Calculated properties

The (010) surface of Pd4Cu5 in Immm (8.0 Å film) was studied in r2SCAN meta-GGA, where its mean nearest-neighbor separation equals 2.534 angstrom, its film thickness measured between the outermost atomic centers equals 6.777 angstrom and its shortest nearest-neighbor distance equals 2.430 angstrom.

a monoclinic Pd2AsTe(0 1 0) slab in P2_1/c, No. 14 (film thickness 16.1 Å) was studied in r2SCAN meta-GGA, where its mean nearest-neighbor separation equals 2.547 angstrom, its film thickness measured between the outermost atomic centers equals 15.51 angstrom and its shortest nearest-neighbor distance equals 2.413 angstrom.